Computed values

- CrCdTlF6 (No. 74): r²SCAN+U shifted to the HSE06 gap refractive index along the a axis at 589 nm 1.63, n_b(589 nm) 1.66, refractive index n_c at 589 nm 1.66
- Ag2NaRb3As2 (No. 6): r²SCAN+rVV10 shifted to the HSE06 gap RI at 589 nm (37° from the c axis) 2.92, RI at 589 nm (vibration direction 49° from a) 3.57, n_b(589 nm) 4.01
- C13H7F4N (No. 7): r²SCAN+rVV10 shifted to the HSE06 gap refractive index n_c at 589 nm 1.86, refractive index at 589 nm normal to the bc plane 2.03, n_b(589 nm) 2.12
- RaCaMgAs2 (Cmc21): r²SCAN+rVV10 shifted to the HSE06 gap refractive index along the a axis at 589 nm 3.38, n_b(589 nm) 3.60, refractive index n_c at 589 nm 3.30
- Sc2Sr3O5Se (No. 123): r²SCAN shifted to the HSE06 gap n_o(589 nm) 2.11, refractive index n_c at 589 nm 2.13
- RbYSe2 (P63/mmc): r²SCAN+rVV10 shifted to the HSE06 gap n_o(589 nm) 2.41, refractive index n_c at 589 nm 2.29
- C14H23NO2 (No. 2): r²SCAN+rVV10 shifted to the HSE06 gap RI at 589 nm (53° from the c axis) 1.63, RI at 589 nm (39° from the c axis) 1.66, n (λ = 589 nm, E at 33° to b) 1.71
- BiMnSn2Te5 (P21): r²SCAN+rVV10 shifted to the HSE06 gap n_b(589 nm) 4.14, index of refraction at 589 nm approximately perpendicular to the bc-plane 4.24, RI at 589 nm (4° from the c axis) 4.86
- C13H19N5O3 (No. 2): r²SCAN+rVV10 shifted to the HSE06 gap RI at 589 nm (21° from the c axis) 1.50, RI at 589 nm (vibration direction 47° from a) 1.76, n (λ = 589 nm, E at 27° to b) 1.78
- LiTlPuBr6 (P-31c): r²SCAN+rVV10 shifted to the HSE06 gap n_o(589 nm) 2.16, refractive index n_c at 589 nm 2.26
- VMg30CaO32 (No. 123): r²SCAN+U shifted to the HSE06 gap n_o(589 nm) 1.74, refractive index n_c at 589 nm 1.73
- WBiYO6 (No. 163): r²SCAN shifted to the HSE06 gap + spin-orbit coupling n_o(589 nm) 2.54, refractive index n_c at 589 nm 2.49